Calculated properties

| compound | functional | remark | material density [g/cm3] | tensile modulus [GPa] | avg. CN of cations | avg. bond length [Å] | ΔE_form [eV atom⁻¹] |
|---|---|---|---|---|---|---|---|
| amorphous magnesium silicon boron aluminum oxide (Si/(Mg+Si+B+Al) = 0.3, B/(Mg+Si+B+Al) = 0.27, Al/(Mg+Si+B+Al) = 0.08) | r2SCAN+rVV10 | a learned potential made the glass | 2.584 | 78.7 | 4.08 | 1.762 | -2.88 |
| amorphous titanium lead niobium oxide (Pb/(Ti+Pb+Nb) = 0.2, Nb/(Ti+Pb+Nb) = 0.09) | r2SCAN+rVV10 | a learned potential made the glass | 5.169 | 86.6 | 5.83 | 2.102 | -2.99 |